DFT results

Calculations on FeCo5 (P4/mmm) with GGA-PBEsol yield a density of states within about 0.2 eV of the Fermi level of 1.063 states/eV per atom, a spin polarisation near the Fermi level of -63.67 % and a largest spin moment on one atom of 2.459 μB.